compound	symmetry	case	observed	theory	remark	formation energy [eV/atom]
In$_2$GaAlAs$_4$	I-4, tetragonal	-	-	PET-OMAD-S (machine-learned potential)	-	-0.3
HfSiC2	P63mc	-	-	PET-OMAD-S (machine-learned potential)	-	0.0
GaAlN$_2$	Cm, monoclinic	Cm configuration, 56% heteroatomic pairs	-	PBE	-	-0.9
K$_2$TaNbSe$_6$	Pmm2, orthorhombic	-	-	PBEsol	doubtful: it includes the strain energy of another functional's geometry	-0.7
CdZn$_2$O$_3$	P3m1, trigonal	-	-	PBE	-	-1.2
LuYPCl	R3m, rhombohedral	-	-	PBEsol	-	-1.6
MnFe2	C2/m	-	-	PBEsol	-	0.0
PbCdSSe	R3m, rhombohedral	-	-	PET-OMat-S (machine-learned potential)	-	-0.5
Zn$_2$HfZrO$_6$	Fm-3m, cubic	-	-	r²SCAN	-	-2.1
hexagonal GaTe	P63/mmc	-	GaTe (C2/m): formation enthalpy = -78.8 kJ/mol, or -0.40835 eV/atom (298 K, calorimetry)	LDA	-	-0.3
InGaSe2	-	sheet	-	PBEsol	-	-0.5
InB2N2P	Amm2	-	-	rVV10	-	0.0